Calculations on NaHCl₂ (Pnnm) (+3% uniaxial strain along [010]) with HSE06 yield an average transverse strain of -0.911 %.